{"formula": "La2Al2Te", "sg": "R-3m", "xc": "GGA-PBEsol", "B_0 [GPa]": 64}
{"formula": "Sc5InN6", "sg": "P2/m", "xc": "GGA-PBEsol", "B_0 [GPa]": 207}
{"formula": "BaAl", "sg": "Pm-3m", "xc": "GGA-PBEsol", "B_0 [GPa]": 26}
{"formula": "Y2In2S", "sg": "R-3m", "xc": "GGA-PBEsol", "B_0 [GPa]": 61}
{"formula": "WMoCrC3", "sg": "P-6", "xc": "GGA-PBEsol", "B_0 [GPa]": 374}
{"formula": "KSbSe2", "sg": "C2/c", "xc": "PET-MAD-S 1.6 (machine-learned potential)", "B_0 [GPa]": 15}
{"formula": "ZrRhPtPd", "sg": "Pmmm", "xc": "MACE-MPA-0 (machine-learned potential)", "B_0 [GPa]": 211}
{"formula": "TaNbCo4B4", "sg": "Cmmm", "xc": "GGA-PBEsol", "B_0 [GPa]": 311}
{"formula": "In3B3As4Sb2", "sg": "P3m1", "xc": "PET-OMat-S (machine-learned potential)", "B_0 [GPa]": 60}
{"formula": "LuWN3", "sg": "Ama2", "xc": "GGA-PBEsol", "B_0 [GPa]": 136}
{"formula": "BaCu2Si", "sg": "P63/mmc", "xc": "HSE", "B_0 [GPa]": 58}
{"formula": "Cd7Sn3", "sg": "C2/m", "xc": "PET-OMat-S (machine-learned potential)", "B_0 [GPa]": 43}
{"formula": "CsCl-type VRu", "xc": "GGA-PBEsol", "B_0 [GPa]": 276}
{"formula": "MgScCuZn", "sg": "F-43m", "xc": "GGA-PBEsol", "B_0 [GPa]": 81}
{"formula": "Sc2GeTe", "sg": "P6_3/mmc", "xc": "GGA-PBEsol", "B_0 [GPa]": 75}
{"formula": "Ca4Se2BrCl3", "sg": "Cm", "xc": "GGA-PBEsol", "B_0 [GPa]": 13}